DFT results

dissociation of adsorbed Co(CO)3(NO) into adsorbed Co(CO)3 and NO on the Co/Si-terminated CoSi(100) surface bearing 4.3 I atoms per nm², surface cell area 1.17 nm²
functional: r2SCAN+rVV10//rev-vdW-DF2
remark: the same calculation in rev-vdW-DF2 missed its lab check on clean surfaces' barriers; the surface itself rearranges; an adsorbed state may be short-lived; the slab's lower magnetic state isn't used
forward activation barrier from the adsorbed reactant: 0.77 eV

decomposition of surface-bound HCOO to surface-bound HCO and oxygen adatom on Pt(111)
functional: r2SCAN+rVV10//rev-vdW-DF2
remark: the same calculation in rev-vdW-DF2 missed its lab check
forward activation barrier from the adsorbed reactant: 1.59 eV

the reaction Al(C2H5)2I* → Al(C2H5)2* + I* on Al/Cu-terminated η2-CuAl(001) (axes b < c < a)
functional: r2SCAN+rVV10//rev-vdW-DF2
remark: the same calculation in rev-vdW-DF2 missed its lab check; the saddle has no imaginary mode on a rigid slab
forward activation barrier from the adsorbed reactant: 0.42 eV
apparent activation barrier, referenced to the gas-phase reactant: -1.64 eV

the reaction Rh(cod)(Cp)* → Rh(cyclo[CCHCHCHCH])(cod)* + H* on Rh(211) precovered with 7.9 NH per nm², 1.78 nm² cell, cod: 1,5-cyclooctadiene
functional: r2SCAN+rVV10//rev-vdW-DF2
remark: the same calculation in rev-vdW-DF2 missed its lab check on clean surfaces' barriers; the slab's lower magnetic state isn't used
forward activation barrier from the adsorbed reactant: 0.93 eV
apparent activation barrier, referenced to the gas-phase reactant: -0.35 eV

SiH3CH3(ads) → SiH2CH3(ads) + H(ads) over O-precovered (13.4 per nm²) Ru/Si-terminated RuSi(110) of the CsCl type, surface cell area 0.97 nm²
functional: optB88-vdW//rev-vdW-DF2
remark: the same calculation in rev-vdW-DF2 missed its lab check on clean surfaces' barriers; the surface itself rearranges; the layer rearranges into a lower form than its reference; it may split as it lands; the layer has a lower arrangement that the search missed; counts from the reactant's rearranged layer; the top may be too high, as its layer is in a higher form than the reactant's; may include a further rebuilding of the surface; the barrier may be too low, as DFT didn't follow the whole path
forward activation barrier from the adsorbed reactant: 1.40 eV

dissociation of adsorbed RhCl3 into adsorbed RhCl2 and Cl on C2H5-precovered Al/Rh-terminated RhAl(110) (4.9 C2H5/nm²), surface cell area 1.01 nm²
functional: optB88-vdW//rev-vdW-DF2
remark: the same calculation in rev-vdW-DF2 missed its lab check on clean surfaces' barriers; the layer rearranges into a higher form than its reference, and a lower one may exist; further bonds break past the saddle
forward activation barrier from the adsorbed reactant: 0.35 eV
apparent activation barrier, referenced to the gas-phase reactant: -2.95 eV
transition-state destabilisation relative to the clean surface, both energies referenced to the gas (positive = less stable): 1.59 eV

the reaction Al(CH3CH(CH2)CH3)2Cl* → Al(CH3CH(CH2)CH3)Cl* + CH3CH(CH2)CH3* on Al/Ru-terminated RuAl(110)
functional: r2SCAN+rVV10//rev-vdW-DF2
remark: the same calculation in rev-vdW-DF2 missed its lab check; the slab's lower magnetic state isn't used
forward activation barrier from the adsorbed reactant: 0.25 eV
apparent activation barrier, referenced to the gas-phase reactant: -2.71 eV

reaction Ni(Me-amd)2* → Ni(Me-amd)* + Me-amd* on Ni/Si-terminated NiSi(111) precovered with 2.6 H per nm², 1.54 nm² cell, Me-amd: N,N'-dimethylacetamidinate
functional: optB88-vdW//rev-vdW-DF2
remark: the same calculation in rev-vdW-DF2 missed its lab check on clean surfaces' barriers; the saddle has no imaginary mode on a rigid slab
forward activation barrier from the adsorbed reactant: 0.32 eV
apparent activation barrier, referenced to the gas-phase reactant: -4.28 eV
transition-state destabilisation relative to the clean surface, both energies referenced to the gas (positive = less stable): 0.47 eV

decomposition of surface-bound CH2C(O)O to surface-bound CHC(O)O and hydrogen adatom on Ir(100)
functional: r2SCAN+rVV10//rev-vdW-DF2
remark: the same calculation in rev-vdW-DF2 missed its lab check
forward activation barrier from the adsorbed reactant: 0.57 eV

NH3(ads) → NH2(ads) + H(ads) on Mo(321) at a Cl precoverage of 7.2 nm⁻², surface cell area 1.11 nm²
functional: optB88-vdW//rev-vdW-DF2
remark: the same calculation in rev-vdW-DF2 missed its lab check on clean surfaces' barriers
forward activation barrier from the adsorbed reactant: 1.09 eV
activation energy of the reverse reaction from the separately adsorbed products: 1.70 eV
transition-state destabilisation relative to the clean surface, both energies referenced to the gas (positive = less stable): 0.40 eV

reaction Sc(N(CH3)2)3* → Sc(N(CH3)2)2* + N(CH3)2* on Al/Sc-terminated Al3Sc(111) precovered with 10.3 H per nm², surface cell area 2.03 nm²
functional: RPBE//rev-vdW-DF2
remark: the surface itself rearranges
forward activation barrier from the adsorbed reactant: 1.07 eV

surface reaction Si2Cl6(a) → 2 SiCl3(a) on Si-terminated TaSi2 (10-12) precovered with 7.9 Cl per square nanometre, surface cell area 1.53 nm²
functional: RPBE//rev-vdW-DF2
remark: the surface itself rearranges; the layer rearranges into a lower form than its reference; an adsorbed state may be short-lived; the barrier may be too high, as the path starts above the reactants' lowest state; counts from the reactant's rearranged layer; the top may be too high, as its layer is in a higher form than the reactant's; may include a further rebuilding of the surface; DFT didn't follow the whole path; the reactant is unbound in this method, so this means little
forward activation barrier from the adsorbed reactant: 4.57 eV